Computed values

[MACE-MPA-0 (machine-learned potential)] tetragonal Mg4LaZn (P4/mmm): arithmetic mean of the Voigt and Reuss shear moduli = 17.34 GPa, E_VRH = 45.10 GPa, elastic constant C11 = 45.80 GPa, elastic constant C12 = 28.88 GPa, elastic constant C13 = 35.22 GPa, elastic constant C33 = 54.25 GPa
[BEEF-vdW] orthorhombic BaPb3Se4 (Cmmm) (remark: doubtful): CBM effective mass = 0.18 m0
[r²SCAN] monoclinic Sn5SSe4 (C2/m): density = 5.860 g/cm3, mean NN distance = 2.961 Å, unit-cell edge length a = 14.01 Å, b lattice parameter = 4.229 Å, unit-cell edge length c = 10.35 Å, ∠(a, c) of the conventional cell = 119.4 degrees
[r²SCAN] rhombohedral Mg2RuGa3 (R-3m): phonon-induced electrical resistivity parallel to the basal plane at 300 K = 29.75 uOhm cm, phonon-limited resistivity along the c axis at 300 K = 33.36 uOhm cm, electron-phonon interaction constant lambda = 0.491, mean free path le of conduction electrons at 300 K = 5.682 nm
[rVV10] NBrCl (P-1): cell volume per atom = 26.5 Å³ per atom
[PBEsol] Tl2SCl6 (Fm-3m): cell volume per atom = 24.7 Å³ per atom
[LDA] Ag3Sb (Pmmn), +2.25% biaxial strain in the (010) plane: DOS within ~0.2 eV of EF = 0.245 states/eV per atom
[mBJ] LaMnSbO6 (P312): CBM effective mass = 2.13 m0
[HSE06] monoclinic PtTeBr2 (P2_1/m): calculated energy gap = 1.69 eV
[PBEsol] tetragonal InGaSbN (P4/nmm): cell volume per atom = 20.0 Å³ per atom
[HSE06] Ba2In6BiSb (Amm2): formation energy from the elements = -0.40 eV per atom
[r²SCAN] γ''-NbNi3 (I4/mmm), +1% uniaxial strain along [110], other dimensions held: calculated energy gap = 0.00 eV